boron- and yttrium-codoped wurtzite AlN, with 8.33% and 8.33% of cation sites occupied, respectively, σ = 0, single SQS configuration, Al₄₀B₄Y₄N₄₈ by r2SCAN+rVV10 => volume per cation 21.10 Å3, c-to-a ratio 1.577, mean internal coordinate u 0.3828
HfO₂ + 6.25 at.% Lu + 6.25 at.% Nb (cation basis), orthorhombic Pbca, antipolar, σ = 0, single SQS configuration, Hf₂₈Lu₂Nb₂O₆₄ by r2SCAN+rVV10 => volume per cation 32.94 Å3
O-doped wurtzite Al₀.₇₅Sc₀.₂₅N with O on 6.25% of anion sites and charge-compensating vacancies on 2.08% of cation sites, (0001) film, in-plane biaxial strain -1%, a single quasi-random Al₃₅Sc₁₂N₄₅O₃ configuration by r2SCAN+rVV10 => volume per cation 22.23 Å3, c-to-a ratio 1.583, mean internal coordinate u 0.3889, mean in-plane stress (tensile positive) -3.6 GPa
polar orthorhombic (Pca21) HfO2 with Be on 6.25% of the cation sites and compensating vacancies on 3.12% of the O sites, stress-free, one quasi-random Hf30Be2O62 cell, lowest unconstrained path found for polarization reversal in 32 formula units by r2SCAN+rVV10 => saddle-point volume per cation site 33.03 Å3, calculated band gap Eg (at the transition state) 4.84 eV
wz-AlN with a cation-site Sc concentration of 41.7%, (0001) film under +2% biaxial strain, one quasirandom Al₂₈Sc₂₀N₄₈ supercell, lowest of the unconstrained polarization-reversal paths found, 48 f.u. reversed by r2SCAN+rVV10 => saddle-point volume per cation site 23.23 Å3, c/a at the transition state 1.397, calculated band gap Eg (at the transition state) 2.28 eV
wurtzite GaN alloyed with Sc at 50% of cation sites, where Sc-containing and Sc-free basal cation planes alternate, zero stress, Ga₂₄Sc₂₄N₄₈ supercell, lowest-energy unconstrained polarization switching path found for 48 formula units by r2SCAN+rVV10 => saddle-point volume per cation site 26.00 Å3, c/a at the transition state 1.568, calculated band gap Eg (at the transition state) 2.29 eV
ZrO₂ in space group Pca2₁ (No. 29), (001) orientation, -1% biaxial strain, uniform P reversal, +P → tetragonal → -P by r2SCAN+rVV10 => saddle-point volume per cation site 33.51 Å3, calculated band gap Eg (at the transition state) 4.74 eV
yttrium-doped Hf₀.₅Zr₀.₅O₂ in the polar Pca2_1 phase, Y on 6.25% of cation sites with compensating V_O on 1.56% of O sites, in-plane lattice fixed to the polar phase's (111) plane at +1% biaxial strain, most stable orientation of this phase, one Hf₁₅Zr₁₅Y₂O₆₃ special quasirandom structure by r2SCAN+rVV10 => volume per cation 34.25 Å3, mean in-plane stress (tensile positive) 3.6 GPa
In-doped layered hexagonal AlN (16.7% of cation sites, layers held flat), -2% biaxial strain relative to the wurtzite phase's (0001) plane, one Al₄₀In₈N₄₈ SQS cell by r2SCAN+rVV10 => volume per cation 20.58 Å3, c-to-a ratio 1.582, mean in-plane stress (tensile positive) -39.8 GPa
wz-AlN with a cation-site Sc concentration of 8.33%, (0001) film, in-plane biaxial strain 0%, a single quasi-random Al₄₄Sc₄N₄₈ configuration by r2SCAN+rVV10 => volume per cation 21.31 Å3, c-to-a ratio 1.587, mean internal coordinate u 0.3842, mean in-plane stress (tensile positive) 0.0 GPa
Y-doped layered hexagonal GaN (16.7% of cation sites, layers held flat), -2% biaxial strain relative to the wurtzite phase's (0001) plane, one Ga₄₀Y₈N₄₈ SQS cell by r2SCAN+rVV10 => volume per cation 25.35 Å3, c-to-a ratio 1.756, mean in-plane stress (tensile positive) -14.9 GPa
layered hexagonal (held flat) Al0.67Sc0.33N with Ga on 33.3% of the cation sites, stress-free, one quasi-random Sc16Al16Ga16N48 cell by r2SCAN+rVV10 => volume per cation 22.60 Å3, c-to-a ratio 1.281
HfO₂ in the polar orthorhombic Pca2_1 structure with Y replacing 3.12% and Gd replacing 3.12% of the cations, charge-balanced by vacancies on 1.56% of the O sites, σ = 0, single SQS configuration, Hf₃₀YGdO₆₃ by r2SCAN+rVV10 => volume per cation 33.50 Å3, average anion off-centring along the polar direction, relative to the fluorite sites 0.274 Å
polar orthorhombic (Pca21) ZrO2 with Lu on 12.5% of the cation sites and Ta on 12.5% of the cation sites, stress-free, one quasi-random Zr24Lu4Ta4O64 cell, lowest unconstrained path found for polarization reversal in 32 formula units by r2SCAN+rVV10 => saddle-point volume per cation site 34.09 Å3, calculated band gap Eg (at the transition state) 4.13 eV
antipolar Pbca-ZrO₂ with 6.25% of the host cations replaced by silicon, in-plane lattice fixed to the polar phase's (111) plane at +3% biaxial strain, most stable orientation of this phase, one Zr₃₀Si₂O₆₄ special quasirandom structure by r2SCAN+rVV10 => volume per cation 34.59 Å3, mean in-plane stress (tensile positive) 10.3 GPa
lanthanum-doped Hf₀.₅Zr₀.₅O₂ in the polar Pca2_1 phase, La on 6.25% of cation sites with compensating V_O on 1.56% of O sites, biaxially strained (-3%) (001) film, single Hf₁₅Zr₁₅La₂O₆₃ SQS, coherent polarization reversal, O-crossing path through Pbcm (cation planes traversed) by r2SCAN+rVV10 => saddle-point volume per cation site 32.75 Å3, calculated band gap Eg (at the transition state) 3.86 eV
In-doped rocksalt Al₀.₆₇Sc₀.₃₃N with 4.17% of the cation sites substituted, σ = 0, single SQS configuration, Al₃₀Sc₁₆In₂N₄₈ by r2SCAN+rVV10 => volume per cation 19.08 Å3
Ge-substituted Hf₀.₅Zr₀.₅O₂ with the tetragonal P42/nmc structure and an Ge cation fraction of 6.25%, in-plane lattice fixed to the polar phase's (001) plane at 0% biaxial strain, most stable orientation of this phase, one Hf₁₅Zr₁₅Ge₂O₆₄ special quasirandom structure by r2SCAN+rVV10 (remark: the tetragonal cell is distorted, and is tetragonal only on average) => volume per cation 33.46 Å3, mean in-plane stress (tensile positive) -0.7 GPa
polar orthorhombic (Pca21) ZrO2 with Sr on 6.25% of the cation sites and compensating vacancies on 3.12% of the O sites, with the dopants filling adjacent cation planes in turn, normal to the polar phase's c axis, stress-free, Zr30Sr2O62 cell, uniform polarization reversal with oxygen crossing the cation planes, through Pbcm by r2SCAN+rVV10 => saddle-point volume per cation site 33.72 Å3, calculated band gap Eg (at the transition state) 3.72 eV
wz-ZnO with a cation-site Be concentration of 25%, (0001) film, in-plane biaxial strain -1%, a single quasi-random Zn₃₆Be₁₂O₄₈ configuration by r2SCAN+rVV10 => volume per cation 20.33 Å3, c-to-a ratio 1.642, mean internal coordinate u 0.3759, mean in-plane stress (tensile positive) -2.8 GPa
t-phase ZrO₂ (P42/nmc) doped with 6.25% La (cation-site basis) and 3.12% F (anion-site basis), σ = 0, single SQS configuration, Zr₃₀La₂O₆₂F₂ by r2SCAN+rVV10 => volume per cation 34.43 Å3
wz-ZnO with a cation-site Mg concentration of 4.17%, 0 GPa, one Zn₄₆Mg₂O₄₈ quasirandom supercell, spatially uniform +P to −P switching through P6_3/mmc by r2SCAN+rVV10 => saddle-point volume per cation site 22.39 Å3, c/a at the transition state 1.298, calculated band gap Eg (at the transition state) 1.49 eV
zinc- and silicon-codoped wurtzite GaN, with 16.7% and 16.7% of cation sites occupied, respectively, (0001) film, in-plane biaxial strain -2%, a single quasi-random Ga₃₂Zn₈Si₈N₄₈ configuration by r2SCAN+rVV10 => volume per cation 21.35 Å3, c-to-a ratio 1.679, mean internal coordinate u 0.3711, mean in-plane stress (tensile positive) -9.5 GPa
HfO₂ in the polar orthorhombic Pca2_1 structure with La replacing 6.25% and Al replacing 6.25% of the cations, charge-balanced by vacancies on 3.12% of the O sites, zero stress, single Hf₂₈La₂Al₂O₆₂ SQS cell, homogeneous polarization switching with polar and spacer layers interchanged by r2SCAN+rVV10 (remark: the polar phase is strongly distorted; includes an atom's hop to another site) => saddle-point volume per cation site 33.45 Å3, calculated band gap Eg (at the transition state) 4.68 eV
aluminum-doped HfO₂ in the polar Pca2_1 phase, Al on 6.25% of cation sites with compensating V_O on 1.56% of O sites, biaxially strained (-2%) (001) film, single Hf₃₀Al₂O₆₃ SQS, coherent polarization reversal, O-crossing path through Pbcm (cation planes traversed) by r2SCAN+rVV10 => saddle-point volume per cation site 31.65 Å3, calculated band gap Eg (at the transition state) 3.96 eV
calcium-doped HfO₂ in the polar Pca2_1 phase, Ca on 6.25% of cation sites with compensating V_O on 3.12% of O sites, unstressed, one Hf₃₀Ca₂O₆₂ SQS, uniform polarization inversion, polar → tetragonal → reversed polar by r2SCAN+rVV10 (remark: the tetragonal structure is distorted) => saddle-point volume per cation site 33.57 Å3, calculated band gap Eg (at the transition state) 4.28 eV
Sr-doped layered hexagonal ZnO (33.3% of cation sites, layers held flat), σ = 0, single SQS configuration, Zn₃₂Sr₁₆O₄₈ by r2SCAN+rVV10 => volume per cation 27.68 Å3, c-to-a ratio 1.342
wz-Al₀.₇₅Sc₀.₂₅N with a cation-site Y concentration of 16.7%, (0001) film under 0% biaxial strain, one quasirandom Al₂₈Sc₁₂Y₈N₄₈ supercell, lowest of the unconstrained polarization-reversal paths found, 48 f.u. reversed by r2SCAN+rVV10 => saddle-point volume per cation site 24.84 Å3, c/a at the transition state 1.524, calculated band gap Eg (at the transition state) 3.06 eV
tetragonal (P42/nmc) HfO2 with Co on 3.12% of the cation sites and compensating vacancies on 1.56% of the O sites, stress-free, one quasi-random Hf31CoO63 cell by r2SCAN+rVV10 => volume per cation 32.97 Å3, net cell spin moment with initial moments aligned parallel 3 μB
zinc- and silicon-codoped wurtzite AlN, with 4.17% and 4.17% of cation sites occupied, respectively, σ = 0, single SQS configuration, Al₄₄Zn₂Si₂N₄₈ by r2SCAN+rVV10 => volume per cation 20.74 Å3, c-to-a ratio 1.606, mean internal coordinate u 0.3810
lutetium-doped HfO₂ in the polar Pca2_1 phase, Lu on 6.25% of cation sites with compensating V_O on 1.56% of O sites, σ = 0, single SQS configuration, Hf₃₀Lu₂O₆₃ by r2SCAN+rVV10 => volume per cation 33.37 Å3, average anion off-centring along the polar direction, relative to the fluorite sites 0.273 Å
non-polar orthorhombic (Pbcn) HfO2 with Sr on 3.12% of the cation sites and compensating vacancies on 1.56% of the O sites, clamped to the polar phase's (001) plane at -3% biaxial strain, in its own lowest orientation, one quasi-random Hf31SrO63 cell by r2SCAN+rVV10 => volume per cation 35.69 Å3, mean in-plane stress (tensile positive) -6.6 GPa